First-principles data

DFT-r2SCAN predicts that HfV$_3$Bi$_2$ (space group Cmcm) (remark: doubtful) has a volume of 20.7 Å³ per atom.
DFT-PBEsol gives the (100) face of ZrMn$_2$P$_2$ (space group I4/mmm) (7.6 Å thin film) (remark: doubtful) a surface energy of 2.75 J/m².